## (111) cubic SrTl3 surface [Pm-3m], slab thickness = 14.1 Å
HSE06 hybrid DFT results
calculated band gap Eg: 0.00 eV

## RbSrSb [P4/nmm]
r2SCAN meta-GGA results
calculated band gap Eg: 1.65 eV

## (110) tetragonal Ti2NbCN2 surface [I4mm], slab thickness = 10.7 Å
HSE12+SOC results
calculated band gap Eg: 0.00 eV

## rhombohedral Cs5CuAs2 [R-3m]
r2SCAN meta-GGA results
calculated band gap Eg: 1.10 eV

## (010) monoclinic VAu surface [P2_1/m], slab thickness = 4.1 Å
HSE06 hybrid DFT results
calculated band gap Eg: 0.00 eV

## orthorhombic Ni5AsTeSe [Cmcm]
GAM results
calculated band gap Eg: 0.00 eV

## (100) tetragonal MgLaSn surface [I4/mmm], slab thickness = 9.1 Å
r2SCAN meta-GGA results
calculated band gap Eg: 0.00 eV

## tetragonal MnIr4 [I4/m]
HSE06 hybrid DFT results
remark: not the ground state
calculated band gap Eg: 0.00 eV

## monoclinic ordered W0.4Mo0.6Se2 [Cm]
r2SCAN-L results
calculated band gap Eg: 1.00 eV
experiment: W0.4Mo0.6Se2 (alloy, P63/mmc): smallest direct gap 1.55 eV (single crystal, 300 K, A exciton transition energy, exciton binding not added, piezoreflectance)

## monoclinic AgAsO2 [C2]
HLE16 results
calculated band gap Eg: 3.49 eV

## monoclinic ordered Sn0.75Ge0.25SSe0.5Te0.5 [Cm]
r2SCAN+D3(BJ) results
calculated band gap Eg: 0.21 eV

## (110) tetragonal Ti2Al3 surface [P4/m], slab thickness = 8.9 Å
HSEsol results
calculated band gap Eg: 0.00 eV

## cubic Cu2P [Fm-3m]
HSE06 hybrid DFT results
calculated band gap Eg: 0.00 eV

## (010) orthorhombic InAlBSb3 surface [Imm2], slab thickness = 4.2 Å
HISS results
calculated band gap Eg: 1.25 eV

## ZnWS4 [C2/c]
BEEF-vdW results
remark: doubtful: the gap is so narrow that the bands may be crossed or inverted
calculated band gap Eg: 0.06 eV

## RbBS2, slab model of the (11-20) surface, ca. 8 Å thick, outermost rubidium exchanged for potassium
sX-LDA results
calculated band gap Eg: 3.47 eV

## monoclinic Ba2CN2I2 [C2/m]
vdW-DF2 results
calculated band gap Eg: 3.49 eV

## (11-20) trigonal ordered Mg0.25Zn0.75Se0.75Te0.25 surface [P3m1], slab thickness = 6.2 Å
HISS results
calculated band gap Eg: 3.35 eV

## tetragonal HfTaGe [P4/nmm]
HISS+SOC results
calculated band gap Eg: 0.00 eV

## Mg3Au2Zn [P4/mmm], (110) surface, 11.7 Å film
HSE06 hybrid DFT results
calculated band gap Eg: 0.00 eV

## (001) monoclinic Fe2Pd5 surface [C2/c], slab thickness = 3.5 Å
PBEsol+DMFT results
calculated band gap Eg: 0.00 eV

## (010) orthorhombic La3NiSi3 surface [Imm2], slab thickness = 6.5 Å
DFT-LDA results
calculated band gap Eg: 0.00 eV

## SrSeO4 [I41/a], (001) surface, 12.1 Å film
HSE06 hybrid DFT results
calculated band gap Eg: 5.78 eV

## (010) monoclinic PbSnSTe surface [Cm], slab thickness = 8.6 Å
r2SCAN meta-GGA results
calculated band gap Eg: 1.06 eV

## rhombohedral InSb2Te4 [R-3m], freestanding sheet, 2 layers thick
HSE03 results
calculated band gap Eg: 0.00 eV

## Ti2In [Cmcm]
HSE06 hybrid DFT results
calculated band gap Eg: 0.00 eV

## LaAg4Al2, slab model of the (100) surface, film thickness ~10 Å, plane indexed on the ordered lattice
HSE06 hybrid DFT results
calculated band gap Eg: 0.00 eV

## HfWSi2C4 [P3m1], (11-20) surface, 6.4 Å film
r2SCAN meta-GGA results
calculated band gap Eg: 0.00 eV

## NaLiO2 [P63/mmc], (11-20) surface, 8.2 Å film
HISS results
calculated band gap Eg: 4.59 eV

## (10-10) trigonal Ti6In2N surface [P-3m1], slab thickness = 5.1 Å
HSE06 hybrid DFT results
calculated band gap Eg: 0.00 eV

## HfTi2Zn3 [P4/mmm], (101) surface, 12.0 Å film
HSE06 hybrid DFT results
calculated band gap Eg: 0.00 eV

## HfVGe [P4/nmm], (100) surface, 11.0 Å film
r2SCAN+SOC results
calculated band gap Eg: 0.00 eV